Computed values

formula & space group & system & functional & remark & result \\
\hline
non-crystalline In–Ga–Zn oxide with [In]:[Ga]:[Zn] = 2:2:1 & - & O atom (neighbours Ga at 1.78 Å (which has 4 O), In at 2.06 Å (5 O); 2.62 Å from the defect) at interstitial H (charge -1; as H on metal; nearest metals In at 1.8 Å, In at 1.9 Å, Ga at 2.7 Å, Ga at 3.2 Å and In at 3.4 Å) & r²SCAN & such values missed their lab check; a learned potential made the glass; usually not the lowest form at this charge & ¹⁷O quadrupole coupling C_Q (eQV_zz/h) 4.59 MHz; EFG asymmetry parameter η 0.60 \\
α-cristobalite SiO$_2$ (101) with silanol number α$_{OH}$ = 4.9 nm⁻² (single silanols) & - & Nb atom (in C16H41N4Nb; bonded to 4 N, and to O of the surface) of reacted Nb(NtBu)(NEt2)3 (turned into C16H41N4Nb (with H2 from the slab, on O)), adsorbate coverage of 0.61 per nm² & PBEsol ΔSCF on r²SCAN+rVV10 geometries & its lab check passed, but had no case like this; its calibration, in a metal, may not carry over; other products may be lower; less sure for a transition metal in a compound & BE(Nb 3d5/2) relative to E$_{vac}$ of the surface prior to adsorption (single-line experimental calibration) 210.96 eV \\
the gas-phase dissociative electron attachment e⁻ + NFCl2 → NFCl⁻ (as loosely held pieces) + Cl & - & - & B2GP-PLYP-D3(BJ)//ωB97X-D3(BJ) & not checked against measurements; a ground state's spin is unsure & thermodynamic threshold energy at 0 K -0.36 eV \\
β-Si$_3$N$_4$(0001) with 0.7 HF/nm² adsorbed on a surface initially bearing 6.0 F/nm² and 6.0 NH/nm² & - & reaction HF(g) → HF(surface, split or whole), 1.50 nm² supercell & (RPA+rSE)@PBEsol//r²SCAN+rVV10 & not checked against measurements & mean differential reaction energy over the range from zero to this coverage -0.35 eV \\
gas-phase reaction GaH2(nPr) → GaH + C3H8 & - & - & CCSD(T)//PBE0-D3(BJ) & not checked against measurements & molar enthalpy of reaction, Δ_rH_m, at 298 K 40.5 kJ/mol \\
bare Cu(111) surface & - & reaction [C4H9O3P]H* + Hf(MeCp)2Me(OMe) → [C4H9O3P]Hf(MeCp)2(OMe)* + CH4 (Hf(MeCp)2Me(OMe) = methoxo(methyl)bis(methylcyclopentadienyl)hafnium) at a full inhibitor layer of butylphosphonic acid (bound by BuPO3H2 → PC4H10O3* + ½ H2; 5.4 per nm²), less one molecule per cell,, at a gas pressure of 10 Pa, in a 1.48 nm² simulation cell & transition-state theory on rev-vdW-DF2//r²SCAN+rVV10 & not checked against measurements; the reference layer relaxed to a lower form; with estimated vibrations & E$_a$(from adsorbed state, 250 °C) in the Arrhenius rate law 2.41 eV; log10 of the forward rate constant from the adsorbed state (s⁻¹) at 250 °C -11.6; log10(k$_{rev}$/s⁻¹) at 250 °C 6.6; log10 of the probability of reaction per gas-surface collision at 250 °C -26.4 \\
OH-terminated m-HfO$_2$($\bar{1}$11) (terminal OH: 2.3 nm⁻², bridging OH: 2.3 nm⁻²) & - & Cl atom (in C3H7Cl2Si; bonded to Si, and to Hf of the surface) of reacted Si(nPr)Cl3 (split into C3H7Cl2Si (on Hf and O) and Cl (on Hf)), adsorbate coverage of 0.76 per nm² & HSE06 ΔSCF on r²SCAN+rVV10 geometries & its lab check passed, but had no case like this; other products may be lower & BE(Cl 2p3/2) relative to E$_{vac}$ of the surface prior to adsorption (single-line experimental calibration) 205.03 eV \\
gaseous ZrBr2⁻ & - & doublet, anion of: zirconium dibromide & r²SCAN-D4//ωB97X-D3(BJ) & a ground state's spin is unsure & E$_{el}$(quartet) − E$_{el}$(doublet) -0.22 eV \\
orthorhombic titanium monosilicide & Pnma & jump of one matrix silicon atom into an adjacent vacant silicon site, jump distance 2.39 Å, fractional displacement (-0.09, 0.5, 0.29) & LAK + a wind-force scattering model & the same calculation in r2SCAN missed its lab check; may be far off, as the crystal has few carriers; its sign is often wrong in transition metals & wind effective charge–resistivity product K for current along the hop direction (negative if the atom is pushed with the electrons) -84 uOhm cm \\
α-tin(II) oxide & P4/nmm & H$_\text{O}$, using elemental reference phases for the atomic chemical potentials & r²SCAN+rVV10 with HSE06 band edges & an unsure finite-size correction; not checked against measurements & ΔH$_f$ (E$_F$ = E$_{VBM}$ + E$_g$/2) 3.96 eV; favored charge state for the Fermi level at the gap center 1 e \\
H-passivated 4H-SiC(0001) surface with bilayer steps & - & reaction SiH3(g) + H* → SiH4(g) (abstraction by a radical) at a surface C atom at a step's edge, 2.62 nm² supercell & transition-state theory on ωB97M-V//r²SCAN+rVV10 with a CCSD(T) cluster correction & r2SCAN+rVV10 missed its lab check on barriers; a barrierless path may exist & log rate (base 10, s⁻¹ per free site) with the gas at 1 Torr as the initial state, at 1100 °C 2.0; log rate (base 10, s⁻¹ per free site) with the gas at 1 Torr as the initial state, at 1350 °C 2.4; log rate (base 10, s⁻¹ per free site) with the gas at 1 Torr as the initial state, at 1600 °C 2.8 \\
L12 ZrIr3 & Pm-3m & - & PBEsol + Boltzmann transport & the same calculation in r2SCAN missed its lab check & resistivity due to electron-phonon scattering at 295 K 9.74 uOhm cm; resistivity due to electron-phonon scattering at 373 K 12.3 uOhm cm; resistivity due to electron-phonon scattering at 673 K 22.0 uOhm cm \\